At the optB88-vdW//rev-vdW-DF2 level, the reaction IrCp(CO)* → Ir(Cp)* + CO* on Ir(211) (remark: the same calculation in rev-vdW-DF2 missed its lab check) shows an energy barrier for the surface reaction from the adsorbed initial state of 0.56 eV.
According to r2SCAN+rVV10//rev-vdW-DF2, the reaction CH3CHCH* → CH3CCH* + H* on Ru(10-15) (remark: the same calculation in rev-vdW-DF2 missed its lab check) has an energy barrier for the surface reaction from the adsorbed initial state of 0.15 eV.
At the RPBE//rev-vdW-DF2 level, the reaction Mo((CH3)3CN)(N(CH3)2)2* → Mo(N(CH3)2)2* + (CH3)3CN* on Mo/N-terminated β-Mo2N(001) (remark: the program warned about an electronic state; the barrier may be too low, as DFT didn't follow the whole path) shows an energy barrier for the surface reaction from the adsorbed initial state of 0.77 eV.
At the RPBE//rev-vdW-DF2 level, the reaction Rh(acac)(cod)* → Rh(CH3C(O)CHC(CH2)O)(cod)* + H* on Rh(111) precovered with 0.6 acac per nm² (1.57 nm² cell, acac: acetylacetonate, cod: 1,5-cyclooctadiene) (remark: the reactant is unbound in this method, so this means little) shows an energy barrier for the surface reaction from the adsorbed initial state of 0.55 eV.